HSE06 gives a vacant O site near the interface between SiO2 and relaxed Si0.75Ge0.25(001) (d = 3.1 Å from interface 1 into a-SiO2, local coordination 2 × Si) (remark: one site in one model; one charge is only metastable; not converged with the cell's size; this method missed its lab check) a defect transition level (+2/+1) above EV of Si0.75Ge0.25 of -0.46 eV, a trap depth below the Si0.75Ge0.25 conduction band edge, +2/+1 transition of 1.46 eV, an E(+2/+1) − EV, with EV of amorphous SiO2 of 3.66 eV, a (+2/+1) charge transition level below the CBM of amorphous SiO2 of 3.81 eV, a defect transition level (+2/0) above EV of Si0.75Ge0.25 of -1.43 eV and a trap depth below the Si0.75Ge0.25 conduction band edge, +2/0 transition of 2.44 eV.